First-principles data

| formula | space group | case | theory | result |
|---|---|---|---|---|
| SbZn3 | Pm-3m | - | DFT (LDA) | density of states within about 0.2 eV of the Fermi level 0.307 states/eV per atom; mean Fermi velocity 12.78 10⁵ m/s; elastic constant C11 82.25 GPa; elastic constant C12 90.46 GPa; elastic constant C44 8.96 GPa |
| AlB2-type HfB2 | - | -1.6% strain applied along the [0001] axis | optB88-vdW | density of states within about 0.2 eV of the Fermi level 0.102 states/eV per atom; energy relative to the unstrained cell 3.165 meV/atom; uniaxial stress, positive in tension -6.521 GPa |
| gamma′-PdFe3N | - | - | DFT-PBE | density of states within about 0.2 eV of the Fermi level 0.848 states/eV per atom; spin polarisation near the Fermi level -57.79 %; largest spin moment on one atom 2.469 μB |
| trigonal NiCo2Pt | P3m1, no. 156 | -1.6% strain applied along the [1-100] axis | DFT-PBEsol | density of states within about 0.2 eV of the Fermi level 0.874 states/eV per atom; mean Fermi velocity 3.580 10⁵ m/s; spin polarisation near the Fermi level -59.71 %; largest spin moment on one atom 1.744 μB; energy relative to the unstrained cell 3.240 meV/atom; uniaxial stress, positive in tension -5.426 GPa |
| fluorite-type CoSi2 | Fm-3m | +2.4% biaxial strain in the (001) plane, other dimensions held | WC | density of states within about 0.2 eV of the Fermi level 0.375 states/eV per atom; mean Fermi velocity 6.996 10⁵ m/s |
| In2SiS | R3m | - | DFT (LDA) | density of states within about 0.2 eV of the Fermi level 0.190 states/eV per atom; mean Fermi velocity 3.802 10⁵ m/s |
| Ca2Pb3Sn3 | P-4m2 | - | PW91 | density of states within about 0.2 eV of the Fermi level 0.367 states/eV per atom |
| orthorhombic Ti2ZrN3 | Immm, no. 71 | +1% biaxial strain in (001), no Poisson relaxation | DFT-PBEsol | density of states within about 0.2 eV of the Fermi level 0.420 states/eV per atom; energy relative to the unstrained cell 4.019 meV/atom; mean in-plane stress, positive in tension 6.462 GPa |